Simulation summary

[LC-ωPBE] As dangling bond backed by one As atom, one Ga atom and one In atom near the Al2O3 interface with the As-terminated (001) face of In0.5Ga0.5As, 1.4 Å into the In0.5Ga0.5As from interface 2, the lower As-terminated (001) face of In0.5Ga0.5As against Al2O3, total charge 0, reaction: among the atoms of As• + H2S, a step that forms As-S (remark: one path at one site in one model; a more direct path may be much lower; a doubtful saddle; no saddle lies above both ends; not checked against measurements): transition-state energy relative to the isolated neutral dangling bond and gas-phase H2S = -0.17 eV